Calculated properties

According to r2SCAN, trigonal Cd1 Pb2 S3 in P3m1 has an ε_∞ (r2SCAN) of 11.55.

According to r2SCAN, monoclinic Ca2 Hf3 O10 S2 Sr4 in P2_1/c has an ε_∞ (r2SCAN) of 4.09.